Computed values

* Li2Ni3O8Ti in P212121: r2SCAN+U (remark: the magnetic order is undecided) largest atomic moment 0.96 μB, magnetisation 0.17 T, lead of parallel spins over the best other order 1 meV per magnetic atom
* TlEr2W2O8(AsO4) in C2/c: PBE0 volume 19.4 Å³ per atom
* B4CoMn3 in Amm2: r2SCAN bulk modulus 223 GPa
* SeTe2Zr in P21/m, (10-1)-oriented surface: r2SCAN+D4 surface energy 0.16 J/m²
* Gd7Mo6O30Sc in R-3, temperature: 300: Boltzmann equation in the hybrid HSE06 mean width of the phonons, as a share of their frequency, at 300 K by the Boltzmann equation in HSE06 3.89 %, share of the lattice thermal conductivity that is tunnelling between modes at 300 K by the Boltzmann equation in HSE06 43.65 %
* Ag3Au4Pd5 in Pmm2, (113)-oriented surface: r2SCAN surface energy 1.19 J/m²
* LiCu3Re6Te3Se6S2 in R-3c: r2SCAN bulk modulus 41 GPa
* LiF in Fm-3m: r2SCAN, of the electrons alone, at long wavelengths birefringence 0.000, refractive index 1.412; vs measured: refractive index = 1.3943 (single crystal, at 589 nm)
* CaNiSi2O6 in C2/c: r2SCAN+U density 3.81 g/cm³, energy above competing phases -15 meV/atom
* GeInN3Zn in C2221, (011)-oriented surface: r2SCAN+rVV10 surface energy 1.94 J/m²
* Pd2Au3 in C2/c: r2SCAN volume 16.4 Å³ per atom
* Cr3Al2Ge4 in C2: r2SCAN magnetic moment 0.00 μB per atom